{"compound": "the gas-phase ion-pair formation e⁻ + Mo(CO)5(OH2) → Mo(CO)4(OH2)⁻ + CO⁺ + e⁻", "method": "B2GP-PLYP-D3(BJ)//ωB97X-D3(BJ)", "remark": "not checked against measurements", "thermochemical threshold Eth(0 K) [eV]": 14.39}
{"compound": "gas-phase ion-pair dissociation e⁻ + CF₂=CH → C₂HF⁺ + F⁻ + e⁻", "system": "parent molecule: 2,2-difluorovinyl radical", "method": "PBE0-D3(BJ)//ωB97X-D3(BJ)", "remark": "not checked against measurements", "thermochemical threshold Eth(0 K) [eV]": 10.62}
{"compound": "dissociative ionization of gaseous GaF(OH) to GaF⁺ + OH + 2e⁻ by electron impact", "method": "r²SCAN-D4//ωB97X-D3(BJ)", "remark": "not checked against measurements", "thermochemical threshold Eth(0 K) [eV]": 12.51}
{"compound": "dissociative ionization of gaseous TaCl₂(OH) to TaCl₂⁺ + OH + 2e⁻ by electron impact", "method": "ωB97M-V//ωB97X-D3(BJ)", "remark": "not checked against measurements; a ground state's spin is unsure; spin-contaminated", "thermochemical threshold Eth(0 K) [eV]": 13.28}
{"compound": "gas-phase dissociative electron attachment e⁻ + GaEt3 → GaEt2⁻ + C2H5", "method": "r²SCAN-D4//ωB97X-D3(BJ)", "remark": "not checked against measurements", "thermochemical threshold Eth(0 K) [eV]": 1.75}
{"compound": "the gas-phase dissociative ionization e⁻ + TaCl3(OMe) → TaCl2(OMe) + Cl⁺ + 2 e⁻", "method": "B2GP-PLYP-D3(BJ)//ωB97X-D3(BJ)", "remark": "not checked against measurements", "thermochemical threshold Eth(0 K) [eV]": 17.20}
{"compound": "the gas-phase dissociative electron attachment e⁻ + Hdmae → CH2NMe2 + CH2OH⁻", "system": "parent molecule: 2-dimethylaminoethanol", "method": "PBE0-D3(BJ)//ωB97X-D3(BJ)", "remark": "not checked against measurements", "thermochemical threshold Eth(0 K) [eV]": 3.62}
{"compound": "the gas-phase dissociative ionization e⁻ + GaMe2(NSi2H6) → GaMe(NSi2H6)⁺ + CH3 + 2 e⁻", "method": "ωB97M-V//ωB97X-D3(BJ)", "remark": "not checked against measurements", "thermochemical threshold Eth(0 K) [eV]": 9.49}
{"compound": "gas-phase dissociative electron attachment e⁻ + SiMe3(NEtMe) → SiMe3⁻ + NEtMe", "method": "r²SCAN-D4//ωB97X-D3(BJ)", "remark": "not checked against measurements", "thermochemical threshold Eth(0 K) [eV]": 2.97}
{"compound": "the gas-phase dissociative ionization e⁻ + SeOCl → SeO⁺ + Cl + 2 e⁻", "method": "B2GP-PLYP-D3(BJ)//ωB97X-D3(BJ)", "remark": "not checked against measurements", "thermochemical threshold Eth(0 K) [eV]": 12.03}
{"compound": "dissociative electron attachment to gas-phase NbO₂Cl yielding O⁻ and NbOCl", "method": "CCSD(T)//ωB97X-D3(BJ)", "remark": "not checked against measurements; some of this molecule's thresholds have a large triples correction", "thermochemical threshold Eth(0 K) [eV]": 5.49}
{"compound": "gas-phase dissociative electron attachment e⁻ + c-C5F10 → C5F9⁻ (SMILES F[C]1C(F)(F)C(F)(F)C(F)(F)C1(F)F) + F", "system": "parent molecule: decafluorocyclopentane", "method": "r²SCAN-D4//ωB97X-D3(BJ)", "remark": "not checked against measurements", "thermochemical threshold Eth(0 K) [eV]": 1.59}
{"compound": "gas-phase dissociative electron attachment e⁻ + SnCl2(OMe) → SnCl2⁻ + OCH3", "method": "ωB97M-V//ωB97X-D3(BJ)", "remark": "not checked against measurements", "thermochemical threshold Eth(0 K) [eV]": -0.34}
{"compound": "electron-induced cleavage of a free ZrF₄(NH₃) molecule into neutral ZrF₄, the NH₃⁺ fragment ion and 2 outgoing electrons", "method": "PBE0-D3(BJ)//ωB97X-D3(BJ)", "remark": "not checked against measurements", "thermochemical threshold Eth(0 K) [eV]": 10.94}
{"compound": "loss of neutral SH on electron ionization of gas-phase Sb(SH) to leave Sb⁺ and 2 free electrons", "method": "r²SCAN-D4//ωB97X-D3(BJ)", "remark": "not checked against measurements; an atom's spin-orbit lowering may be too small", "thermochemical threshold Eth(0 K) [eV]": 11.30}
{"compound": "gas-phase DEA reaction CCl₂BrI + e⁻ → CClBrI⁻ + Cl", "method": "B2GP-PLYP-D3(BJ)//ωB97X-D3(BJ)", "remark": "not checked against measurements", "thermochemical threshold Eth(0 K) [eV]": 0.60}
{"compound": "reaction BCl₃(NH₃)(g) + e⁻ → BCl₃⁻(g) + NH₃⁺(g) + e⁻", "method": "CCSD(T)//ωB97X-D3(BJ)", "remark": "not checked against measurements", "thermochemical threshold Eth(0 K) [eV]": 10.63}
{"compound": "e + PF₄ → F + PF₃+ + 2e (dissociative ionization, gas phase)", "method": "B2GP-PLYP-D3(BJ)//ωB97X-D3(BJ)", "remark": "not checked against measurements", "thermochemical threshold Eth(0 K) [eV]": 13.61}
{"compound": "the gas-phase dissociative electron attachment e⁻ + W(CF3)Cl5 → WCl5 + CF3⁻", "method": "PBE0-D3(BJ)//ωB97X-D3(BJ)", "remark": "not checked against measurements", "thermochemical threshold Eth(0 K) [eV]": -0.71}
{"compound": "gas-phase dissociative ionization e⁻ + Ge(OH)(dmap) → Ge(dmap)⁺ + OH + 2 e⁻", "system": "dmap: 1-dimethylamino-2-propoxo", "method": "B2GP-PLYP-D3(BJ)//ωB97X-D3(BJ)", "remark": "not checked against measurements", "thermochemical threshold Eth(0 K) [eV]": 9.55}
{"compound": "gas-phase dissociative ionization e⁻ + MoO(Me-amd)2 → MoO(Me-amd)⁺ + Me-amd + 2 e⁻", "system": "Me-amd: N,N'-dimethylacetamidinato", "method": "B2GP-PLYP-D3(BJ)//ωB97X-D3(BJ)", "remark": "not checked against measurements", "thermochemical threshold Eth(0 K) [eV]": 11.10}
{"compound": "dissociative ionization of gaseous SO₂(OH) to SO₂⁺ + OH + 2e⁻ by electron impact", "method": "r²SCAN-D4//ωB97X-D3(BJ)", "remark": "not checked against measurements", "thermochemical threshold Eth(0 K) [eV]": 13.43}
{"compound": "gas-phase dissociative electron attachment e⁻ + ZnMe(OSiMe3) → Zn(OSiMe3)⁻ + CH3", "method": "PBE0-D3(BJ)//ωB97X-D3(BJ)", "remark": "not checked against measurements", "thermochemical threshold Eth(0 K) [eV]": 1.32}
{"compound": "dipolar dissociation (DD) channel e⁻ + H₂NO → H⁻ + [HNO]⁺ + e⁻ (gas phase)", "method": "CCSD(T)//ωB97X-D3(BJ)", "remark": "not checked against measurements", "thermochemical threshold Eth(0 K) [eV]": 12.03}